Computed values

When ordered NiGe0.25Si0.75 (space group R3, #146) (-1% biaxial strain parallel to (0001)) is calculated with PBE, the out-of-plane strain normal to (0001) is 1.130 %.
When TiTaMo2 (space group P4/mmm, #123) is calculated with PET-OMat-S (machine-learned potential), the lowest optical-branch frequency at the BZ center (negative for an imaginary mode) is 110.9 cm-1.
When Ga2Al2N3As (space group Pm, #6) is calculated with PBEsol, the density of states within about 0.2 eV of the Fermi energy is 0.055 states/eV per atom.
When Pb2TiRuO6 (space group I4/m, #87) (+1.6% strain along the [001] axis, no transverse cell relaxation) is calculated with SevenNet-0 (machine-learned potential), the ΔE vs. the undeformed cell is 2.417 meV atom⁻¹ and the axial stress under uniaxial loading (tensile positive) is 3.760 GPa.
When CsKBr2 (space group P-3m1) (+1.5% biaxial strain in the (0001) plane) is calculated with GW (G0W0@PBE), the calculated band gap is 6.66 eV.
We ran PBE+D3 on ordered InTe0.5Se0.5 (space group R3m, #160) and found that its lowest optical-branch frequency at the BZ center (negative for an imaginary mode) is 34.89 cm-1.
We ran PBEsol on YF3 (space group Fm-3m, #225) and found that its orientationally averaged effective hole mass (harmonic average) is 2.326 m0.
We ran MACE-MPA-0 (machine-learned potential) on CaPbRu2O6 (space group I-42m, #121) (remark: without LO-TO splitting) and found that its maximum zone-center phonon frequency (no LO-TO splitting) is 581 cm-1.